| Compound | Symmetry | Theory | Formation energy [eV/atom] |
|---|---|---|---|
| hexagonal PbAgTb | P6₃mc | r²SCAN | -0.54 |